Computed values

r²SCAN+rVV10 run on I4/mmm Pt2Si(112) on I4/mcm Fe2B(101) finished: ideal work of separation (W_sep) = 3.43 J/m², shortest distance across the interface = 2.17 Å, contact potential difference Φ(film) − Φ(substrate) = 1.05 eV
r²SCAN+rVV10 run on hexagonal TaSi₂(0001)/tetragonal AlInAs₂(100) [zincblende (110)] stack (remark: this method failed a lab check: work of separation) finished: ideal work of separation (W_sep) = 1.57 J/m²
r²SCAN+rVV10 run on hexagonal Nb₂GaC(0001)/trigonal Ge₂Sb₂Te₅(0001) stack (remark: this method failed a lab check: work of separation) finished: ideal work of separation (W_sep) = 2.52 J/m²
r²SCAN+rVV10 run on Ag(111) on top of Ta₂Si(101) finished: separation work = 2.60 J/m², effective work of adhesion min(W_sep, 2γ_metal) = 2.48 J/m², contact angle (CA) = 0 deg, interlayer distance at the interface = 2.16 Å
r²SCAN+rVV10 run on hexagonal CdSe(101̄0)/monoclinic ZnV₂O₆(101̄) stack finished: ideal work of separation (W_sep) = 0.39 J/m², shortest distance across the interface = 2.40 Å, potential step due to the interface dipole = 0.21 eV
r²SCAN+rVV10 run on Pbca HfO2(010) on P-1 HfZrO4(001) [baddeleyite (001)] finished: ideal work of separation (W_sep) = 3.34 J/m², shortest distance across the interface = 2.02 Å, potential step due to the interface dipole = -0.09 eV
r²SCAN+rVV10 run on monoclinic TaON(111̄)/olivine-type Ca₂GeO₄(101) stack finished: ideal work of separation (W_sep) = 1.39 J/m², shortest distance across the interface = 2.05 Å, potential step due to the interface dipole = 3.46 eV
r²SCAN+rVV10 run on Fm-3m Pt(111) on Pnma Ru2Si(100) finished: ideal work of separation (W_sep) = 4.50 J/m², shortest distance across the interface = 2.32 Å, contact potential difference Φ(film) − Φ(substrate) = 1.01 eV
r²SCAN+rVV10 run on Au(001) on Ta2O5(111) (B-type pentoxide structure) (remark: this method failed a lab check: a work of adhesion's change between two substrates) finished: separation work = 0.59 J/m², effective work of adhesion min(W_sep, 2γ_metal) = 0.59 J/m², contact angle (CA) = 125 deg
r²SCAN+rVV10 run on rhombohedral PrAlO₃(112̄0)/tetragonal AlInAs₂(100) [zincblende (110)] stack finished: ideal work of separation (W_sep) = 1.38 J/m², shortest distance across the interface = 1.77 Å, potential step due to the interface dipole = -0.62 eV
r²SCAN+rVV10 run on cubic MgSe₂(100)/cubic SrTe(100) stack finished: ideal work of separation (W_sep) = 0.74 J/m², shortest distance across the interface = 3.01 Å, potential step due to the interface dipole = 1.27 eV
r²SCAN+rVV10 run on cubic SrF₂(111)/trigonal Ge₂As₂Te₅(0001) stack finished: ideal work of separation (W_sep) = 0.27 J/m², shortest distance across the interface = 3.67 Å, potential step due to the interface dipole = 0.10 eV
r²SCAN+rVV10 run on orthorhombic Rb₂PtS₂(001)/tetragonal TeO₂(100) stack finished: ideal work of separation (W_sep) = 0.71 J/m², shortest distance across the interface = 2.58 Å, potential step due to the interface dipole = -2.00 eV
r²SCAN+rVV10 run on Ir(111) on top of V₂O₅(001) (remark: this method failed a lab check: a work of adhesion's change between two substrates) finished: separation work = 0.80 J/m², effective work of adhesion min(W_sep, 2γ_metal) = 0.80 J/m², contact angle (CA) = 136 deg
r²SCAN+rVV10 run on K(110) on top of KTaO₃(110) (remark: this method failed a lab check: a work of adhesion's change between two substrates) finished: separation work = 0.79 J/m², effective work of adhesion min(W_sep, 2γ_metal) = 0.26 J/m², contact angle (CA) = 0 deg
r²SCAN+rVV10 run on trigonal Ag₂F(011̄1)/hexagonal MnSb(101̄0) stack finished: ideal work of separation (W_sep) = 1.08 J/m², shortest distance across the interface = 2.06 Å, contact potential difference Φ(film) − Φ(substrate) = -0.03 eV